- gas-phase ion-pair formation e⁻ + AlHMe2 → AlHMe⁺ + CH3⁻ + e⁻: CCSD(T)//ωB97X-D3(BJ) (remark: not checked against measurements) thermochemical onset at 0 K 10.06 eV
- gas-phase dissociative electron attachment e⁻ + GeH2(NMe2) → GeH(NMe2) + H⁻: r2SCAN-D4//ωB97X-D3(BJ) (remark: not checked against measurements) thermochemical onset at 0 K 1.14 eV
- gas-phase dissociative ionization e⁻ + Mo(EtCp)(CO)(NO) → Mo(EtCp)(CO)⁺ + NO + 2 e⁻: PBE0-D3(BJ)//ωB97X-D3(BJ) (remark: not checked against measurements) thermochemical onset at 0 K 9.56 eV
- SiH3⁻ formation from gaseous Co(SiH3)(CO)3 by electron-induced ion-pair dissociation, leaving Co(CO)3⁺: B2GP-PLYP-D3(BJ)//ωB97X-D3(BJ) (remark: not checked against measurements; the double hybrid and the other functionals disagree) thermochemical onset at 0 K 9.88 eV
- the gas-phase dissociative ionization e⁻ + PtI2 → PtI⁺ + I + 2 e⁻: PBE0-D3(BJ)//ωB97X-D3(BJ) (remark: not checked against measurements; includes a large, rough spin-orbit shift) thermochemical onset at 0 K 11.42 eV
- reaction RuBr2(CO)4(g) + e⁻ → RuBr(CO)4⁺(g) + Br(g) + 2e⁻: r2SCAN-D4//ωB97X-D3(BJ) (remark: not checked against measurements) thermochemical onset at 0 K 10.32 eV
- the gas-phase dissociative electron attachment e⁻ + TiCl2(OH)2 → TiCl(OH)2⁻ + Cl: PBE0-D3(BJ)//ωB97X-D3(BJ) (remark: not checked against measurements; a ground state's spin is unsure) thermochemical onset at 0 K 3.36 eV
- gas-phase dissociative ionization e⁻ + AuCl(PMe3) → AuCl⁺ + PMe3 + 2 e⁻: PBE0-D3(BJ)//ωB97X-D3(BJ) (remark: not checked against measurements) thermochemical onset at 0 K 13.45 eV
- gas-phase ion-pair formation e⁻ + SiF3(hfac) → SiF2(hfac)⁺ + F⁻ + e⁻, hfac: hexafluoroacetylacetonato: B2GP-PLYP-D3(BJ)//ωB97X-D3(BJ) (remark: not checked against measurements) thermochemical onset at 0 K 9.07 eV
- the gas-phase dissociative electron attachment e⁻ + Si(vinyl)F2 → SiF2 + C2H3⁻: r2SCAN-D4//ωB97X-D3(BJ) (remark: not checked against measurements) thermochemical onset at 0 K 1.77 eV
- the gas-phase dissociative ionization e⁻ + SnCl(OEt) → Sn(OEt) + Cl⁺ + 2 e⁻: PBE0-D3(BJ)//ωB97X-D3(BJ) (remark: not checked against measurements) thermochemical onset at 0 K 17.14 eV
- the gas-phase dissociative ionization e⁻ + Ir(cod) → Ir⁺ + cod + 2 e⁻, cod: 1,5-cyclooctadiene: r2SCAN-D4//ωB97X-D3(BJ) (remark: not checked against measurements; includes a large, rough spin-orbit shift; a ground state's spin is unsure) thermochemical onset at 0 K 12.39 eV